First-principles data

DFT-r2SCAN run on Mg54Ti21Fe18Ni7 metallic glass (remark: a learned potential made the glass) finished: mass density (ρ) = 3.375 g/cm3, mean coordination = 12.2, mean bond length = 2.941 Å, ΔEf = 0.0806 eV/atom